DFT results

[DFT (PBEsol)] GaAlIn2O6 [R3] (remark: doubtful): harmonic average of the effective mass of holes over crystal directions = 1.849 m0
[DFT (PBE)] AlScY2N4 [I4/mmm]: harmonic average of the effective mass of holes over crystal directions = 0.360 m0, isotropic shear modulus μ (Hill approximation) = 127.0 GPa, VRH-averaged elastic modulus E = 306.1 GPa, maximum phonon frequency at Γ (simulation cell) = 609.1 cm-1
[DFT (PBE)] ZnCdMg2O4 [P3m1]: harmonic average of the effective mass of holes over crystal directions = 1.081 m0, isotropic shear modulus μ (Hill approximation) = 36.27 GPa, VRH-averaged elastic modulus E = 98.02 GPa, stiffness matrix element C11 = 157.7 GPa, stiffness matrix element C12 = 83.85 GPa
[DFT (PBE)] scandium orthotantalate [P21] (remark: doubtful): harmonic average of the effective mass of holes over crystal directions = 2.875 m0
[GLLB-SC] portlandite (CaH2O2), 2D form, 3 monolayers: harmonic average of the effective mass of holes over crystal directions = 1.665 m0
[MS2] 1T-SnSe2 [P-3m1], sheet, 1 layer: harmonic average of the effective mass of holes over crystal directions = 0.377 m0
[DFT (PBE)] ZnCd3SeSTe2 [Cm]: harmonic average of the effective mass of holes over crystal directions = 0.164 m0, enthalpy of mixing ΔH_mix from the Cmm2 end members Cd3ZnSe2Te2 and Cd3ZnS2Te2 = 0.921 meV/atom
[rVV10] MgSn5O6 [Pmm2], sheet, 2 layers: harmonic average of the effective mass of holes over crystal directions = 1.395 m0
[PBE+D3(BJ)] W3S5Se [Cm]: harmonic average of the effective mass of holes over crystal directions = 0.658 m0
[rev-vdW-DF2] PtPd2Cs2Se4 [Fmmm] (remark: doubtful): harmonic average of the effective mass of holes over crystal directions = 1.895 m0
[r²SCAN+rVV10] HfSnO3 [R-3], 2D form, layer number N = 1: harmonic average of the effective mass of holes over crystal directions = 1.646 m0
[DFT (PBE)] Na3SbSeS3 [R3m]: harmonic average of the effective mass of holes over crystal directions = 0.970 m0, maximum phonon frequency at Γ (simulation cell) = 360.8 cm-1, enthalpy of mixing ΔH_mix from the I-43m end members Na3SbS4 and Na3SbSe4 = -0.544 meV/atom
[optB88-vdW] As2PN5 [Cm]: harmonic average of the effective mass of holes over crystal directions = 1.510 m0
[DFT (r2SCAN)] GaAlY2O6 [R3]: harmonic average of the effective mass of holes over crystal directions = 1.142 m0, isotropic shear modulus μ (Hill approximation) = 88.39 GPa, VRH-averaged elastic modulus E = 222.0 GPa, stiffness matrix element C11 = 360.1 GPa, stiffness matrix element C12 = 179.7 GPa, stiffness matrix element C13 = 83.47 GPa
[DFT (PBE)] cubic spinel zinc indate (remark: doubtful): harmonic average of the effective mass of holes over crystal directions = 1.671 m0
[r²SCAN+D3(BJ)] ZnMgI4 [P2/m]: harmonic average of the effective mass of holes over crystal directions = 0.710 m0